According to DFT-PBEsol, orthorhombic Rh5CoAl6 (Cmmm) has a volume per atom of 12.8 Å³ per atom.